Calculations on Au2AlSn (P-6m2) (-2.25% uniaxial strain along [0001], other dimensions held) with DFT-PBEsol yield an average nearest-neighbour interatomic distance of 2.679 angstrom, a distance from tin to the closest atom in its first coordination shell of 2.755 angstrom and a distance from Sn to its farthest first-shell neighbor of 2.755 angstrom. Calculations on InGa5P6 (Cm) (ε_biax = +3% in the (001) plane) with DFT-PBE yield a mean atomic volume of 22.5 Å³ per atom. Calculations on LiAg (Pm-3m) (fixed ScAg cell) with DFT-PBEsol (remark: without LO-TO splitting) yield a top zone-centre optical mode of 227 cm⁻¹. Calculations on GeO2 (I41/amd) with HSE06@PBE yield a calculated bandgap energy of 3.72 eV. As measured, GeO2 (rutile, P42/mnm) has a band gap of 4.68 eV.